Relaxed structures from a DFT study of these cases:
- a Si vacancy with added 2 H near the interface of HfO2/SiO2 on Si(001)
- a Si vacancy near the interface of HfO2/SiO2 on Si(001)

They can include metastable forms and reference structures, such as a clean host or a free molecule. Learned potentials proposed many of the starting structures, and made any amorphous part.

A periodic cell (H6Hf33O130Si121, charge -1, net moment 1 μB), relaxed in r2SCAN:
290
Lattice="10.8885 0 0 0 10.8885 0 1.0762 -0.3654 37.9438" pbc="T T T"
O 2.834 2.739 0.104
O 8.298 8.12 0.158
Si 9.445 9.273 0.247
Si 4.017 3.861 0.271
Si 1.577 1.74 0.403
Si 1.985 7.052 0.364
Si 4.082 9.392 0.404
Si 7.184 6.979 0.479
Si 7.494 1.802 0.556
Si 9.162 3.583 0.59
Si 0.221 8.151 1.527
Si 2.806 0.057 1.599
Si 5.652 2.784 1.632
Si 8.466 0.022 1.7
Si 3.01 5.467 1.706
Si 5.614 8.2 1.726
Si 0.084 2.77 1.837
Si 8.288 5.392 1.78
Si 4.248 1.389 2.962
Si 9.761 6.802 2.987
Si 1.505 9.538 2.985
Si 7.013 9.578 3.036
Si 6.902 4.108 3.139
Si 1.539 4.164 3.06
Si 4.322 6.809 3.115
Si 9.764 1.3 3.181
Si 5.608 0.042 4.367
Si 2.901 2.742 4.37
Si 8.321 2.711 4.424
Si 0.189 5.496 4.429
Si 2.889 8.196 4.371
Si 8.38 8.171 4.365
Si 5.621 5.468 4.521
Si 0.232 10.841 4.486
Si 4.257 9.562 5.74
Si 1.575 1.379 5.787
Si 6.96 1.369 5.779
Si 4.227 4.084 5.794
Si 9.7 4.097 5.76
Si 7.031 6.835 5.796
Si 1.542 6.855 5.771
Si 9.708 9.507 5.796
Si 8.337 0.005 7.125
Si 5.612 2.735 7.137
Si 11.045 2.724 7.124
Si 2.879 5.476 7.122
Si 5.637 8.216 7.105
Si 2.927 0.025 7.155
Si 8.365 5.447 7.164
Si 11.068 8.166 7.162
Si 4.26 6.852 8.448
Si 4.299 1.375 8.524
Si 9.659 1.382 8.513
Si 1.508 4.115 8.462
Si 6.979 4.076 8.508
Si 9.716 6.814 8.538
Si 1.537 9.543 8.5
Si 6.993 9.55 8.504
Si 11.031 -0.004 9.844
Si 2.902 2.785 9.792
Si 5.63 5.511 9.794
Si 5.679 0.027 9.891
Si 8.233 2.662 9.934
Si 11.055 5.43 9.884
Si 2.915 8.184 9.853
Si 8.346 8.192 9.885
Si 1.568 1.371 11.089
Si 4.221 4.221 11.125
Si 9.645 4.057 11.195
Si 1.536 6.829 11.213
Si 6.971 6.819 11.226
Si 4.321 9.532 11.194
Si 9.676 9.557 11.288
Si 6.863 1.355 11.42
H 5.102 3.346 11.932
Si 3.004 0.113 12.44
Si 11.066 2.664 12.432
Si 2.942 5.539 12.586
Si 8.331 5.454 12.577
Si 5.677 8.196 12.632
Si 11.081 8.18 12.595
Si 8.296 -0.009 12.718
H 6.223 3.169 13.584
Si 1.589 4.005 13.704
Si 1.682 9.591 13.729
Si 4.506 1.335 13.777
Si 9.809 1.329 13.937
Si 9.736 6.781 13.947
Si 4.262 6.904 14.035
Si 7.13 4.2 14.176
Si 7.005 9.492 14.174
Si 2.776 2.446 14.984
Si 11.024 5.173 15.075
Si 0.614 0.187 15.15
Si 8.837 2.992 15.246
Si 3.291 8.755 15.208
Si 5.056 10.412 15.203
Si 5.876 5.816 15.35
Si 8.252 7.868 15.465
O 1.666 1.369 15.562
O 9.994 4.057 15.77
O 7.019 6.872 15.852
H 0.925 5.861 16.125
O 3.135 3.284 16.358
H 5.324 -0.065 16.616
O 8.275 2.178 16.56
O 11.25 10.283 16.582
O 5.101 5.45 16.744
O 2.506 8.634 16.69
O 8.957 8.117 16.95
Si 1.318 9.365 17.531
Si 2.639 3.351 17.891
O 6.535 3.594 17.861
Si 7.904 2.742 18.02
O 10.083 5.923 17.986
O 1.12 3.968 18.055
Si 5.334 4.65 18.109
Si 9.825 7.514 18.18
O 11.253 8.264 18.246
O 2.706 1.873 18.528
O 9.262 3.49 18.55
O 3.863 4.165 18.621
Si 10.559 4.5 18.619
O 2.001 10.238 18.722
O 7.45 1.558 19.005
O 5.947 5.567 19.305
Si 2.101 0.76 19.503
O 9.033 7.735 19.623
O 0.602 1.292 19.881
O 6.692 10.095 19.986
O 10.785 4.759 20.202
Si 7.557 0.571 20.257
O 9.154 0.278 20.431
Si 6.397 5.189 20.808
O 2.962 0.61 20.866
Si 10.422 1.05 21.038
O 7.849 4.551 21.094
Si 9.218 7.995 21.211
Hf 6.018 8.809 21.293
O 5.303 4.154 21.453
O 6.385 6.664 21.512
O 10.372 8.97 21.593
O 7.109 1.218 21.662
O 3.274 5.77 21.661
Hf 9.756 4.484 21.788
O 10.056 2.432 21.891
O 4.166 8.246 21.891
O 7.869 8.567 22.038
O 9.351 6.591 22.079
O 1.565 7.709 22.144
O 2.855 3.16 22.171
Si 3.902 4.375 22.191
O 11.075 0.297 22.323
Si 3.029 7.196 22.365
O 5.422 10.278 22.571
Hf 3.156 1.049 22.773
O 11.305 4.826 23.14
Hf 0.708 9.249 23.115
Hf 7.596 6.634 23.314
O 2.602 9.97 23.281
Hf 6.591 0.856 23.534
O 4.913 1.963 23.576
O 1.604 1.826 23.736
O 6.48 5.014 23.821
Hf 10.447 1.555 23.937
O 3.851 4.61 23.851
O 8.872 4.874 23.948
O 8.422 1.991 24.008
O 3.356 7.215 24.042
O 5.894 7.618 24.04
Hf 4.455 9.198 24.112
Hf 1.856 3.839 24.169
Hf 10.436 6.045 24.72
O 11.471 7.842 24.651
O 10.642 10.617 24.721
O 8.733 7.461 24.778
O 6.227 10.153 24.892
Hf 7.52 3.617 25.005
Hf 5.051 5.934 24.981
O 3.726 0.348 25.058
O 11.006 3.082 25.251
O 6.59 1.68 25.544
O 1.384 5.492 25.461
Hf 4.55 2.209 25.711
O 2.725 3.022 25.898
O 5.599 4.021 25.932
Hf 2.164 7.328 26
O 3.722 8.782 26.02
O 6.703 6.285 26.325
O 3.765 6.032 26.502
O 8.61 9.779 26.515
O 9.795 6.007 26.598
Hf 6.828 -0.233 26.752
O 1.461 0.785 26.841
Hf 8.304 7.594 26.771
Hf 10.529 10.433 26.775
O 8.003 3.768 26.902
O 1.286 9.13 26.859
Hf 3.028 10.484 26.892
O 9.928 1.462 27.03
Hf 0.942 2.724 27.147
O 4.696 0.904 27.349
O 6.496 8.832 27.553
Hf 6.513 4.923 27.885
O 9.977 7.954 28.011
O 1.95 6.915 28.062
O 7.27 1.143 28.19
O 10.394 3.924 28.194
O 2.24 3.801 28.312
Hf 8.88 2.506 28.372
O 4.904 3.683 28.453
Hf 3.382 5.48 28.485
O 8.028 6.18 28.541
Hf 9.959 5.864 28.74
O 5.225 6.4 28.842
O 2.776 9.73 28.859
O 10.622 10.343 28.862
Hf 0.837 8.521 28.967
Hf 5.596 1.889 29.198
O 0.923 1.876 29.338
O 7.299 3.478 29.397
Hf 5.759 8.341 29.38
O 5.409 10.502 29.659
O 3.723 1.52 29.887
O 11.071 6.945 30.102
Hf 2.352 2.981 30.192
O 9.28 1.891 30.266
O 2.901 5.123 30.371
O 7.374 8.212 30.358
Hf 3.603 10.377 30.515
Hf 10.896 0.498 30.575
O 9.534 4.676 30.728
O 4.4 8.485 30.881
O 0.917 9.371 30.875
O 5.844 2.514 31.23
Hf 7.924 3.255 31.387
O 1.938 0.867 31.593
O 1.048 3.697 31.644
Si 10.569 4.514 31.949
Si 7.704 8.409 31.927
O 3.495 3.389 32.06
O 7.062 4.938 32.06
Hf 11.159 7.878 32.132
O 2.387 7.222 32.246
O 9.166 7.846 32.182
O 9.874 0.098 32.264
O 7.457 9.957 32.299
Si 4.823 2.607 32.504
Hf 2.507 5.194 32.453
O 7.801 1.711 32.609
O 11.229 5.824 32.611
O 6.494 7.597 32.745
O 3.198 9.845 32.69
Si 8.401 0.253 32.911
O 4.25 1.121 32.866
O 4.714 5.953 32.929
Si 2.734 0.483 32.984
O 9.745 3.604 33.049
Hf 4.046 7.962 32.952
Si 6.365 5.944 33.081
O 5.43 3.322 33.837
O 11.176 8.732 33.917
O 1.907 0.785 34.3
O 2.429 5.209 34.41
O 8.248 0.074 34.532
O 7.171 5.839 34.493
Si 9.965 3.447 34.716
O 3.401 7.625 34.803
O 11.492 2.891 35.045
O 8.766 2.519 35.232
O 9.238 7.473 35.217
O 3.469 2.543 35.302
O 9.621 4.923 35.263
Si 1.937 1.962 35.431
Si 5.096 2.803 35.367
Si 2.425 6.462 35.434
Si 10.734 8.148 35.35
Si 7.794 1.248 35.549
O 6.181 1.573 35.503
Si 8.467 6.067 35.464
O 11.803 6.987 35.702
O 5.42 3.812 36.603
O 10.787 9.229 36.587
O 1.841 1.274 36.89
O 2.846 5.895 36.895
O 8.144 0.789 37.043
O 7.842 6 36.957
H 5.804 9.597 37.133
H 10.714 3.629 37.196
O 4.076 7.891 37.862

A periodic cell (H6Hf33O130Si121), relaxed in r2SCAN:
290
Lattice="10.8885 0 0 0 10.8885 0 1.0762 -0.3654 37.9438" pbc="T T T"
O 2.794 2.731 0.136
O 8.254 8.115 0.188
Si 3.979 3.848 0.283
Si 9.408 9.26 0.256
Si 1.535 1.729 0.407
Si 1.943 7.036 0.37
Si 4.037 9.383 0.417
Si 7.144 6.966 0.483
Si 7.45 1.788 0.566
Si 9.116 3.571 0.605
Si 0.176 8.132 1.54
Si 2.757 0.046 1.61
Si 8.422 0.007 1.711
Si 5.605 2.768 1.651
Si 2.965 5.451 1.718
Si 5.569 8.183 1.733
Si 10.926 2.752 1.846
Si 8.239 5.379 1.794
Si 4.189 1.376 2.979
Si 9.71 6.789 3
Si 1.457 9.525 2.993
Si 6.963 9.563 3.043
Si 1.489 4.15 3.068
Si 4.274 6.796 3.124
Si 9.715 1.288 3.192
Si 6.853 4.096 3.153
Si 5.556 0.027 4.372
Si 2.833 2.724 4.391
Si 8.272 2.697 4.436
Si 0.135 5.477 4.439
Si 2.84 8.183 4.377
Si 8.324 8.155 4.378
Si 5.567 5.453 4.534
Si 0.179 10.824 4.497
Si 4.203 9.554 5.745
Si 1.493 1.366 5.82
Si 6.906 1.353 5.784
Si 4.173 4.06 5.8
Si 9.643 4.083 5.777
Si 1.491 6.838 5.77
Si 6.975 6.82 5.816
Si 9.653 9.493 5.805
Si 8.277 -0.009 7.135
Si 5.564 2.716 7.146
Si 2.821 5.45 7.115
Si 5.578 8.21 7.115
Si 2.87 0.013 7.162
Si 10.947 2.706 7.174
Si 8.31 5.427 7.184
Si 11.015 8.146 7.16
Si 4.2 6.831 8.431
Si 4.249 1.358 8.531
Si 1.451 4.097 8.465
Si 6.915 4.056 8.535
Si 9.669 6.795 8.543
Si 1.474 9.531 8.493
Si 6.954 9.53 8.517
Si 9.53 1.363 8.585
Si 10.968 -0.017 9.84
Si 2.859 2.778 9.788
Si 5.583 5.521 9.787
Si 2.837 8.138 9.823
Si 5.602 -0.022 9.901
Si 10.993 5.397 9.886
Si 8.308 8.172 9.895
Si 8.078 2.652 10.058
Si 1.52 1.356 11.062
Si 4.174 4.233 11.107
Si 9.593 4.031 11.223
Si 1.475 6.802 11.202
Si 6.946 6.791 11.233
Si 4.27 9.438 11.157
Si 9.637 9.546 11.288
Si 6.668 1.224 11.603
H 5.084 3.392 11.921
Si 2.952 0.04 12.351
Si 11.053 2.65 12.432
Si 8.317 5.448 12.603
Si 2.921 5.562 12.581
Si 5.668 8.175 12.632
Si 11.045 8.159 12.588
Si 8.301 -0.042 12.782
Si 4.583 1.226 13.572
H 6.27 3.179 13.574
Si 1.587 4.011 13.675
Si 1.682 9.537 13.708
Si 9.843 1.322 13.967
Si 9.742 6.756 13.965
Si 4.274 6.889 14.045
Si 7.151 4.187 14.222
Si 7.04 9.428 14.191
Si 2.88 2.498 14.89
Si 0.7 0.18 15.121
Si 11.048 5.157 15.089
Si 5.103 10.397 15.139
Si 3.316 8.756 15.194
Si 8.863 2.968 15.282
O 1.898 1.274 15.362
Si 5.874 5.793 15.378
Si 8.272 7.822 15.498
O 10.019 4.043 15.777
O 7.034 6.83 15.873
H 0.967 5.855 16.116
O 3.184 3.254 16.312
H 5.299 0.08 16.504
O 8.31 2.147 16.584
O 0.471 10.364 16.593
O 2.562 8.667 16.68
O 5.089 5.442 16.759
O 8.982 8.098 16.959
Si 1.377 9.388 17.545
O 6.578 3.605 17.817
Si 2.672 3.314 17.859
Si 7.934 2.742 18.041
O 1.159 3.948 18.015
O 10.148 5.919 17.977
Si 5.361 4.631 18.119
Si 9.871 7.505 18.189
O 11.289 8.277 18.198
O 2.713 1.824 18.46
O 9.3 3.493 18.536
O 3.895 4.106 18.601
Si 10.608 4.49 18.624
O 2.051 10.214 18.762
O 7.45 1.583 19.033
O 5.965 5.544 19.31
Si 2.141 0.757 19.516
O 9.084 7.729 19.62
O 0.644 1.294 19.885
O 6.721 10.099 19.989
O 10.835 4.741 20.199
Si 7.586 0.571 20.273
O 9.19 0.293 20.399
Si 6.428 5.188 20.82
O 3.02 0.642 20.863
Si 10.451 1.056 21.038
O 7.884 4.55 21.08
Si 9.253 8 21.214
Hf 6.044 8.822 21.313
O 5.333 4.156 21.464
O 6.421 6.671 21.503
O 10.41 8.977 21.577
O 7.157 1.206 21.684
O 3.307 5.775 21.661
Hf 9.789 4.489 21.795
O 10.08 2.437 21.885
O 4.189 8.251 21.872
O 7.907 8.574 22.035
O 9.381 6.593 22.074
O 1.592 7.712 22.143
O 2.885 3.166 22.18
Si 3.931 4.382 22.204
O 11.092 0.3 22.324
Si 3.057 7.203 22.363
O 5.441 10.291 22.582
Hf 3.191 1.06 22.789
O 11.332 4.829 23.14
Hf 0.735 9.251 23.116
Hf 7.624 6.645 23.319
O 2.626 9.978 23.274
Hf 6.618 0.861 23.558
O 4.943 1.974 23.59
O 1.626 1.83 23.735
O 6.507 5.028 23.822
Hf 10.47 1.558 23.943
O 3.874 4.622 23.859
O 8.898 4.878 23.941
O 8.447 2 24.016
O 3.384 7.229 24.04
O 5.92 7.633 24.028
Hf 4.473 9.21 24.124
Hf 1.881 3.844 24.178
O 11.495 7.844 24.65
Hf 10.459 6.047 24.729
O 10.663 10.62 24.723
O 8.758 7.464 24.782
O 6.247 10.159 24.905
Hf 7.543 3.626 25.011
Hf 5.076 5.948 24.984
O 3.745 0.355 25.058
O 11.027 3.088 25.254
O 1.408 5.496 25.466
O 6.615 1.686 25.558
Hf 4.574 2.218 25.728
O 2.747 3.025 25.903
O 5.621 4.03 25.928
Hf 2.184 7.333 26.007
O 3.741 8.79 26.026
O 6.721 6.293 26.327
O 3.787 6.04 26.505
O 8.628 9.781 26.521
O 9.813 6.008 26.603
Hf 6.846 -0.232 26.769
O 1.477 0.79 26.844
Hf 8.322 7.598 26.78
Hf 10.546 10.438 26.78
O 8.021 3.774 26.909
O 1.302 9.133 26.863
Hf 3.043 10.49 26.901
O 9.943 1.468 27.034
Hf 0.954 2.727 27.154
O 4.713 0.903 27.355
O 6.516 8.831 27.564
Hf 6.526 4.927 27.888
O 9.992 7.953 28.019
O 1.965 6.916 28.066
O 7.284 1.143 28.203
O 10.408 3.926 28.203
O 2.254 3.799 28.317
Hf 8.894 2.509 28.381
O 4.919 3.677 28.441
Hf 3.394 5.478 28.488
O 8.041 6.183 28.544
Hf 9.972 5.865 28.749
O 5.237 6.397 28.848
O 2.787 9.734 28.865
O 10.635 10.344 28.865
Hf 0.849 8.523 28.974
Hf 5.607 1.891 29.205
O 0.928 1.876 29.342
O 7.306 3.479 29.403
Hf 5.767 8.339 29.387
O 5.418 10.501 29.665
O 3.733 1.522 29.893
O 11.083 6.947 30.112
Hf 2.355 2.98 30.199
O 9.287 1.894 30.276
O 2.91 5.123 30.375
O 7.378 8.206 30.368
Hf 3.614 10.379 30.521
Hf 10.901 0.499 30.581
O 9.535 4.679 30.736
O 4.407 8.485 30.891
O 0.92 9.373 30.883
O 5.847 2.517 31.24
Hf 7.928 3.256 31.394
O 1.941 0.871 31.597
O 1.049 3.703 31.649
Si 7.705 8.407 31.937
Si 10.571 4.518 31.956
O 3.494 3.39 32.067
O 7.061 4.936 32.069
Hf 11.157 7.881 32.137
O 9.166 7.844 32.196
O 9.876 0.096 32.27
O 2.386 7.226 32.255
O 7.457 9.956 32.307
Si 4.823 2.61 32.511
Hf 2.509 5.197 32.453
O 7.804 1.712 32.619
O 11.228 5.828 32.621
O 3.2 9.848 32.698
O 6.493 7.596 32.756
Si 8.403 0.252 32.915
O 4.249 1.125 32.88
O 4.709 5.953 32.934
Si 2.734 0.486 32.988
Hf 4.044 7.964 32.959
O 9.745 3.606 33.057
Si 6.359 5.943 33.084
O 5.419 3.326 33.85
O 11.169 8.729 33.93
O 1.899 0.785 34.302
O 2.422 5.203 34.414
O 8.245 0.072 34.539
O 7.158 5.833 34.502
Si 9.955 3.445 34.721
O 3.397 7.618 34.816
O 11.479 2.89 35.062
O 8.758 2.517 35.246
O 9.226 7.466 35.237
O 3.456 2.535 35.325
O 9.61 4.918 35.279
Si 1.923 1.958 35.433
Si 5.082 2.798 35.373
Si 2.417 6.456 35.435
Si 10.723 8.14 35.357
Si 7.784 1.247 35.549
O 6.17 1.572 35.511
Si 8.454 6.06 35.468
O 11.797 6.985 35.718
O 5.396 3.797 36.626
O 10.763 9.215 36.607
O 1.813 1.266 36.895
O 2.825 5.88 36.903
O 7.821 5.988 36.963
O 8.118 0.785 37.051
H 10.673 3.62 37.215
H 5.761 9.591 37.15
O 4.027 7.886 37.888

A periodic cell (H6Hf33O130Si121, charge +1, net moment 1 μB), relaxed in r2SCAN:
290
Lattice="10.8885 0 0 0 10.8885 0 1.0762 -0.3654 37.9438" pbc="T T T"
O 2.857 2.754 0.145
O 8.32 8.136 0.197
Si 9.467 9.288 0.23
Si 4.039 3.878 0.255
Si 2.011 7.065 0.344
Si 1.595 1.754 0.394
Si 4.111 9.409 0.387
Si 7.52 1.818 0.536
Si 7.205 6.988 0.469
Si 9.192 3.602 0.576
Si 0.249 8.168 1.514
Si 2.835 0.074 1.589
Si 5.684 2.805 1.623
Si 8.495 0.043 1.688
Si 3.037 5.485 1.696
Si 5.638 8.216 1.718
Si 0.106 2.788 1.835
Si 8.316 5.405 1.776
Si 4.281 1.404 2.945
Si 1.569 4.183 3.043
Si 9.794 6.818 2.968
Si 1.534 9.551 2.968
Si 7.042 9.597 3.016
Si 6.931 4.125 3.132
Si 4.346 6.827 3.102
Si 9.788 1.318 3.17
Si 8.411 8.191 4.345
Si 5.639 0.055 4.354
Si 8.352 2.729 4.417
Si 2.936 2.762 4.351
Si 0.221 5.516 4.416
Si 2.913 8.211 4.361
Si 0.263 -0.031 4.47
Si 5.649 5.49 4.511
Si 9.736 4.118 5.741
Si 4.286 9.574 5.724
Si 1.612 1.393 5.761
Si 6.99 1.383 5.76
Si 4.255 4.105 5.779
Si 1.571 6.87 5.763
Si 7.066 6.86 5.776
Si 9.745 9.517 5.775
Si 2.952 0.034 7.137
Si 8.372 0.021 7.106
Si 5.644 2.749 7.115
Si 0.212 2.756 7.1
Si 2.913 5.495 7.117
Si 8.403 5.477 7.14
Si 5.66 8.226 7.098
Si 0.209 8.182 7.158
Si 4.315 1.399 8.49
Si 9.746 1.369 8.462
Si 1.552 4.135 8.461
Si 7.005 4.109 8.464
Si 9.748 6.827 8.53
Si 4.298 6.855 8.451
Si 7.049 9.548 8.479
Si 1.577 9.55 8.493
Si 2.934 2.79 9.794
Si 8.369 2.755 9.839
Si 5.668 5.509 9.805
Si 5.67 0.023 9.854
Si 11.08 0.005 9.851
Si 11.103 5.457 9.88
Si 2.955 8.197 9.854
Si 8.369 8.192 9.889
Si 7.182 1.222 11.14
Si 1.605 1.388 11.105
Si 4.28 4.187 11.133
Si 9.712 4.093 11.211
Si 1.581 6.84 11.215
Si 7 6.82 11.233
Si 4.369 9.526 11.213
Si 9.71 9.558 11.27
H 5.189 3.303 11.932
Si 3.025 0.092 12.442
Si 11.083 2.655 12.45
Si 2.971 5.513 12.596
Si 8.35 5.456 12.585
Si 11.114 8.186 12.62
Si 5.686 8.17 12.651
Si 8.318 -0.024 12.775
H 5.451 1.973 13.539
Si 1.571 4.029 13.718
Si 1.709 9.599 13.766
Si 9.819 1.324 13.952
Si 9.748 6.794 13.963
Si 4.259 6.882 14.049
Si 4.305 1.192 14.099
Si 7.12 4.165 14.115
Si 6.99 9.457 14.197
Si 2.65 2.514 15.112
Si 10.997 5.176 15.105
Si 0.585 0.167 15.188
Si 8.795 2.96 15.25
Si 3.264 8.692 15.268
Si 5.856 5.764 15.351
Si 5.081 10.278 15.379
Si 8.255 7.838 15.493
O 1.568 1.397 15.618
O 9.945 4.048 15.724
O 7.029 6.808 15.799
H 0.9 5.832 16.168
O 3.037 3.361 16.433
O 8.219 2.173 16.552
O 11.216 10.225 16.574
O 5.095 5.409 16.738
O 2.45 8.569 16.71
H 5.385 10.651 16.789
O 8.923 8.106 16.966
Si 1.282 9.338 17.572
O 6.482 3.558 17.856
Si 7.861 2.723 18.041
Si 2.585 3.39 17.994
O 10.032 5.918 17.98
O 1.067 3.991 18.11
Si 5.318 4.645 18.145
Si 9.777 7.502 18.228
O 11.209 8.254 18.277
O 9.221 3.486 18.527
O 2.677 1.893 18.566
O 3.835 4.205 18.662
Si 10.498 4.512 18.675
O 1.998 10.256 18.687
O 7.419 1.521 18.994
O 5.964 5.568 19.3
Si 2.078 0.755 19.536
O 8.979 7.729 19.641
O 0.57 1.261 19.884
O 6.66 10.075 19.987
O 10.718 4.787 20.236
Si 7.527 0.546 20.27
O 9.127 0.267 20.419
Si 6.391 5.194 20.825
O 2.943 0.583 20.879
Si 10.387 1.035 21.052
O 7.831 4.53 21.086
Si 9.189 7.997 21.237
Hf 5.992 8.812 21.332
O 5.282 4.163 21.441
O 6.387 6.672 21.513
O 10.369 8.957 21.568
O 7.085 1.206 21.664
O 3.249 5.761 21.663
Hf 9.712 4.47 21.849
O 10.034 2.426 21.885
O 4.14 8.235 21.868
O 9.316 6.59 22.09
O 1.544 7.699 22.148
O 7.856 8.586 22.067
O 2.852 3.144 22.168
Si 3.885 4.37 22.198
O 11.03 0.283 22.336
Si 3.009 7.19 22.368
O 5.376 10.292 22.585
Hf 3.153 1.039 22.8
Hf 0.687 9.236 23.121
O 11.29 4.821 23.15
Hf 7.579 6.652 23.346
O 2.576 9.959 23.288
Hf 6.576 0.854 23.552
O 4.904 1.97 23.592
O 1.586 1.817 23.732
O 6.467 5.02 23.819
O 3.835 4.608 23.853
Hf 10.431 1.543 23.959
O 8.407 1.994 24.006
O 8.858 4.873 23.952
O 3.343 7.217 24.043
O 5.873 7.63 24.035
Hf 4.428 9.204 24.135
Hf 1.842 3.832 24.178
Hf 10.427 6.039 24.74
O 11.459 7.833 24.658
O 10.629 10.607 24.733
O 8.73 7.464 24.794
O 6.213 10.153 24.899
Hf 7.499 3.615 25.014
Hf 5.034 5.933 24.983
O 3.71 0.344 25.053
O 10.995 3.078 25.258
O 1.376 5.485 25.471
O 6.58 1.678 25.553
Hf 4.539 2.21 25.727
O 2.712 3.015 25.901
O 5.583 4.02 25.928
Hf 2.15 7.323 26.01
O 3.709 8.779 26.033
O 6.695 6.279 26.32
O 3.755 6.031 26.507
O 8.596 9.777 26.525
O 9.785 5.999 26.612
Hf 6.812 -0.241 26.765
O 1.447 0.782 26.848
Hf 8.292 7.595 26.788
Hf 10.514 10.428 26.788
O 7.99 3.765 26.906
O 1.272 9.126 26.866
Hf 3.011 10.482 26.903
O 9.917 1.46 27.032
Hf 0.93 2.721 27.157
O 4.683 0.894 27.352
O 6.491 8.817 27.558
Hf 6.502 4.923 27.89
O 9.967 7.951 28.021
O 1.936 6.908 28.069
O 7.259 1.137 28.196
O 10.382 3.919 28.204
O 2.234 3.796 28.32
Hf 8.868 2.501 28.375
O 4.897 3.671 28.448
Hf 3.371 5.477 28.49
O 8.016 6.179 28.548
Hf 9.948 5.86 28.749
O 5.216 6.392 28.847
O 2.763 9.725 28.861
O 10.612 10.34 28.872
Hf 0.828 8.519 28.972
Hf 5.589 1.885 29.2
O 0.917 1.872 29.347
O 7.29 3.477 29.402
Hf 5.759 8.332 29.387
O 5.398 10.486 29.654
O 3.721 1.511 29.899
O 11.061 6.945 30.114
Hf 2.348 2.974 30.198
O 9.268 1.888 30.273
O 2.898 5.12 30.379
O 7.374 8.211 30.368
Hf 3.594 10.367 30.514
Hf 10.89 0.497 30.581
O 9.528 4.672 30.739
O 4.395 8.475 30.888
O 0.92 9.37 30.881
O 5.845 2.504 31.235
Hf 7.92 3.251 31.388
O 1.935 0.867 31.605
O 1.048 3.697 31.652
Si 7.703 8.414 31.936
Si 10.57 4.513 31.954
O 3.495 3.388 32.069
O 7.065 4.934 32.073
Hf 11.156 7.874 32.124
O 9.164 7.854 32.205
O 9.873 0.098 32.275
O 2.386 7.22 32.256
O 7.451 9.961 32.31
Si 4.823 2.604 32.505
Hf 2.506 5.193 32.45
O 7.803 1.719 32.634
O 11.227 5.823 32.621
O 3.203 9.845 32.698
O 6.492 7.598 32.754
Si 8.4 0.255 32.915
O 4.251 1.126 32.894
O 4.715 5.95 32.943
Hf 4.049 7.961 32.947
Si 2.738 0.482 32.989
O 9.754 3.601 33.063
Si 6.365 5.946 33.085
O 5.435 3.323 33.839
O 11.197 8.725 33.921
O 1.917 0.786 34.314
O 2.422 5.206 34.419
O 8.255 0.073 34.543
O 7.177 5.843 34.502
Si 9.973 3.45 34.717
O 3.407 7.629 34.814
O 11.497 2.894 35.071
O 9.251 7.477 35.242
O 8.781 2.524 35.262
O 3.479 2.55 35.335
O 9.631 4.923 35.281
Si 10.75 8.146 35.345
Si 1.946 1.969 35.429
Si 5.105 2.807 35.36
Si 2.432 6.465 35.426
Si 7.803 1.253 35.544
O 6.19 1.583 35.527
Si 8.478 6.069 35.456
O 11.817 6.996 35.742
O 5.432 3.823 36.603
O 10.797 9.241 36.586
O 1.853 1.285 36.903
O 2.867 5.897 36.896
O 7.859 6.007 36.964
O 8.15 0.79 37.05
H 5.837 9.616 37.124
H 10.767 3.676 37.203
O 4.103 7.908 37.87
